crystal	symmetry	system	lab value	functional	remark	result
lanthanum lutetium oxide LaLuO$_3$	P3m1, no. 156	-	-	revPBE	doubtful	electron effective mass 1.79 m_e
iridium platinum palladium silicide IrPt$_2$PdSi$_4$	Pm, no. 6	-	-	revPBE	doubtful: it includes the strain energy of another functional's geometry	formation energy -0.61 eV/atom
Hg$_3$BeS$_3$Te	Pmm2, no. 25	-	-	MACE-MPA-0 (machine-learned potential)	-	lowest optical phonon at the zone centre (negative if imaginary) -330.6 cm⁻¹
Bi$_3$Te$_2$Se	P3m1, no. 156	-0.5% biaxial strain in the (0001) plane	-	PBE+D3(BJ)	-	volume 31.9 Å³/atom
TiNbAlC	P-3m1	-	-	GGA-PBEsol	-	density of states within about 0.4 eV of the Fermi level 0.343 states/eV per atom
hcp Mg	-	at 1 GPa	-	r²SCAN	-	density of states within about 0.2 eV of the Fermi level 0.378 states/eV per atom; Drude plasma energy (mean over directions) 7.393 eV; Drude plasma energy (in the basal plane) 7.168 eV; Drude plasma energy (along c) 7.824 eV; resistivity times mean free path, ρλ (mean over directions) 10.39 10⁻¹⁶ Ω m²; resistivity times mean free path, ρλ (in the basal plane) 10.86 10⁻¹⁶ Ω m²
ordered In$_{0.5}$Al$_{0.5}$Sb	P$\bar{4}$m2, no. 115	-	-	GGA-PBEsol	-	bulk modulus 48 GPa
intermetallic Hf$_2$Ag	Cmmm, no. 65	-	-	SevenNet-l3i5 (machine-learned potential)	-	volume 20.5 Å³/atom
intermetallic TiWRu$_2$	P4/mmm, no. 123	+1.5% biaxial strain in the (001) plane	-	PET-OMAD-S (machine-learned potential)	-	energy relative to the unstrained cell 6.145 meV/atom; mean in-plane stress, positive in tension 4.488 GPa
ordered W$_{0.75}$Mo$_{0.25}$S$_{1.5}$Se$_{0.5}$	Imm2, no. 44	+2% biaxial strain in the (010) plane	-	PBE+D3(BJ)	-	volume 18.6 Å³/atom
B1 TiC	-	at 8 GPa	-	GFN1-xTB (tight binding)	without LO-TO splitting	highest zone-center phonon 412 cm-1
Na2NiCoAs2	P-4m2	-	-	PET-OMat-S (machine-learned potential)	-	formation energy -0.35 eV/atom
scandium yttrium indium oxide ScY$_2$InO$_6$	R3, no. 146	-	-	r²SCAN	-	formation energy -3.37 eV/atom
KLaTiNbO6	F-43m	-	-	SevenNet-0 (machine-learned potential)	-	volume 12.8 Å³/atom
ThGeSe	I4/mmm, no. 139	-2.4% uniaxial strain along [100]	-	r²SCAN	-	density of states within about 0.2 eV of the Fermi level 0.150 states/eV per atom; energy relative to the unstrained cell 6.125 meV/atom; uniaxial stress, positive in tension -3.354 GPa
hcp Ir	P63/mmc	+2% biaxial strain in the (0001) plane, other dimensions held	-	r²SCAN	doubtful	mean Fermi velocity 4.901 10⁵ m/s
SiSe$_2$	I$\bar{4}$2d, no. 122	-	-	GGA-PBEsol	-	calculated smallest direct gap 2.441 eV
γ-Si3N4	Fd-3m	at 6 GPa	Si3N4 (c (cubic), Fd-3m) at ambient pressure: band gap 4.8 eV	GFN1-xTB (tight binding)	-	calculated smallest direct gap 4.651 eV
intermetallic Pd$_4$FePt$_3$	I4/mmm, no. 139	-	-	r²SCAN	-	magnetic moment 0.75 μB/atom
ordered Zr$_{0.5}$Hf$_{0.5}$Se$_2$	P4/mmm, no. 123	-	-	SevenNet-0 (machine-learned potential)	-	volume 23.6 Å³/atom
ordered PbS$_{0.75}$Se$_{0.25}$	R$\bar{3}$m, no. 166	-1.5% biaxial strain in the (0001) plane	-	GGA-PBEsol	-	volume 26.0 Å³/atom
LiAsCr4O8	I-4m2	-1% biaxial strain in the (001) plane	-	GGA-PBEsol	-	largest spin moment on one atom 2.243 μB; energy relative to the unstrained cell 1.160 meV/atom; mean in-plane stress, positive in tension -1.843 GPa
Ag$_3$IBr$_2$	P$\bar{3}$m1, no. 164	-	-	HSE06@PBE	-	calculated smallest direct gap 1.837 eV
CrVS4	P2/m	-1% biaxial strain in the (001) plane	-	PBE+D3(BJ)	-	volume 15.9 Å³/atom